PBEsol+SOC predicts that monoclinic Ni₂O₇PTa in Cm (remark: not the ground state) has a total magnetic moment per atom of 0.4 μB per atom. DFT (LDA) gives tetragonal GeMn₂S₄ in I-42m (constrained to the Mn₂GeSe₄ lattice) a total magnetic moment per atom of 0.0 μB per atom.